DFT results

DFT (r2SCAN) run on a-InGaZnO (In:Ga:Zn = 5:1:3), In atom (neighbours O at 2.03, 2.07, 2.17, 2.23 and 2.25 Å; nearest metal In at 3.01 Å; 2.63 Å from the defect) at an O vacancy (charge +1; the missing O was bonded to 4 In; nearest metals In at 2.0 Å, In at 2.4 Å, In at 2.6 Å, In at 2.6 Å and Zn at 3.3 Å) (remark: not checked against measurements; a learned potential made the glass; it may ionize in a larger cell; this method's Ga and In couplings were 30 to 70% too small in two measured radicals; the isotropic part lacks core polarization) finished: a_iso(¹¹⁵In) = 92.0 MHz, weakest principal hyperfine coupling to the indium-115 nucleus = 81.0 MHz, principal value of A(¹¹⁵In) with the second-largest magnitude = 85.0 MHz, strongest principal hyperfine coupling to the indium-115 nucleus = 109 MHz
RPBE//rev-vdW-DF2 run on the reaction CHCHCHCHCHO* + O* → CHCHCCHCHO* + OH* on Ru(0001) finished: ΔE‡ from the separately adsorbed reactants = 1.49 eV
DFT (r2SCAN) run on a-InGaZnO (In:Ga:Zn = 2:2:1), In atom (bonded to 5 O; 2.83 Å from the defect) at interstitial H (charge +1; as a hydroxyl; nearest metals Ga at 2.2 Å, Ga at 2.5 Å, Ga at 2.7 Å, In at 2.8 Å and Ga at 3.3 Å) (remark: such values missed their lab check, which had only other elements; a learned potential made the glass) finished: ¹¹⁵In quadrupole coupling C_Q (eQV_zz/h) = 248 MHz, electric-field-gradient (EFG) asymmetry η = 0.74
RPBE run on lone aluminum atom adsorbed on the (311) plane of its own fcc crystal (Al), surface reconstruction not considered (remark: the same calculation in r2SCAN missed its lab check; no saddle was resolved above the path's highest minimum; the saddle point is unconfirmed) finished: Em (∥ [0-11]) = 0.30 eV, diffusion activation energy (formation + migration) along [0-11] = 0.49 eV